First-principles data

tetragonal Ga$_{2}$SSe$_{2}$ in I4$_{1}$md was studied in DFT-r2SCAN, where its conduction-band effective mass equals 0.24 m_0.
Within DFT-HSE06, trigonal Ni$_{2}$TeS$_{6}$ in P-31m is found to have a theoretical E$_{gap}$ of 0.00 eV.
TiCu4GeS6 in Cm, #8 was studied in PET-MAD-S 1.6 (machine-learned potential), where its average volume per atom equals 18.4 Å^3/atom.
Within DFT-r2SCAN, orthorhombic LaAuInGa$_{2}$ in Imm2 is found to have a unit cell dimension a of 4.389 angstrom, a cell length b of 4.501 angstrom, a lattice parameter c of 11.21 angstrom, a density of 8.849 g cm⁻³, an avg. NN distance r$_{NN}$ of 2.723 angstrom and a mean interatomic distance between indium and its 4 nearest neighbouring atoms of 2.717 angstrom.